gas-phase oxidative addition of SiHCl3 to Pt(CH2CHCH2)2 to form PtH(CH2CHCH2)2(SiCl3) by ωB97X-D3(BJ) => q_Hirshfeld(Pt) in the product 0.35 e
non-crystalline Hf0.5Zr0.5O2 layer over a non-crystalline SiO2 underlayer, O atom (bonded to 2 Hf at 2.04 to 2.21 Å and 1 Zr at 2.06 Å; 5.1 Å from the defect's centre; 2.8 Å into the amorphous Hf0.5Zr0.5O2 from the interface) at an O vacancy (charge -2; 5.6 Å into the amorphous Hf0.5Zr0.5O2 from the interface) in a stack by r2SCAN ΔSCF on HSE06 geometries (remark: atoms' shifts narrowly missed their lab check; one small model of the interface; includes a wider rearrangement of the stack) => ΔBE (O 1s, same atom, with defect minus without) -0.26 eV